Simulation summary

Compound	Space group	Method	Shear modulus [GPa]	Young's modulus [GPa]	observed
barium yttrium oxide	Pmmn, no. 59	r2SCAN+rVV10	40	105	BaY2O4 (orthorhombic, Pnma): Young's modulus = 108 GPa
LiMnPd14S16	Cm	r²SCAN	30	83	-
CuInZrS3	Pnma	r²SCAN	22	55	-
BiHg2K12Te5	R-3m, no. 166	r2SCAN+rVV10	6	16	-